Calculated properties

1. Hf3Rh2In3 (space group P31m, trigonal), point defect Sn_{In}, 1/18 substitution: PET-MAD-S 1.6 (machine-learned potential) substitution energy 0.11 eV
2. Pd6SnTe2 (space group P-62m, hexagonal), point defect I_{Te}, 1/6 substitution: r²SCAN density of states within about 0.4 eV of the Fermi level 0.417 states/eV per atom